Computed values

Mg/Ta co-doped tetragonal ZrO2 (P42/nmc) with 6.25% Mg and 12.5% Ta on the cation sites, fully relaxed, single Zr26Ta4Mg2O64 SQS / DFT-PBEsol (remark: the same calculation in r2SCAN+rVV10 missed its lab check) / energy above the polar orthorhombic phase (Pca2_1) 24.6 meV per formula unit
glassy SiO2 of low density, one NO molecule, at one cell's bottleneck, in a ring of 9 Si and 9 O atoms, centred 2.59 Å from the nearest atom of the undisturbed glass, closest contact O to O 2.72 Å / r2SCAN+rVV10 (remark: the glass is a bond-switching model; the search can miss sites where the gas takes an electron or reacts) / length of the diffusive jump over the energy barrier 3.3 Å / maximum net host-atom displacement Δr_max for the jump 0.0 Å / ΔE‡ for that one hop from the shallower to the deeper site (coarser settings) 0.13 eV / activation energy for that single hop out of the deeper well (coarser computational settings) 0.13 eV
amorphous In-Ga-Zn-O (In:Ga:Zn = 1:4:1), Ga atom (bonded to 4 O; 3.91 Å from the defect) at an O vacancy (charge 0; the missing O was bonded to 1 In and 2 Ga; nearest metals In at 1.2 Å, Ga at 1.6 Å, Ga at 3.2 Å, Ga at 3.3 Å and Ga at 3.4 Å) / HSE06 on r2SCAN geometries (remark: such values missed their lab check; a learned potential made the glass; includes a lasting rearrangement of the glass) / gallium-71 quadrupolar coupling C_Q -19.4 MHz
fluorinated α-Al2O3(0001), with 10.2 F per nm², ligand transfer F* + GaCl3 → Cl* + GaFCl2, which hands Cl to a top Al atom (originally bonded to 2 O and 2 F), 1.37 nm² cell / rev-vdW-DF2//r2SCAN+rVV10 (remark: not checked against measurements; the starting site has a lower form) / ΔE_ads before reaction (negative if bound) -0.90 eV / ΔE_rxn (separated reactants → separated products) 0.55 eV / reaction energy before product desorption, relative to the separated reactants -0.56 eV / desorption energy (E_des) of the gas-phase product 1.11 eV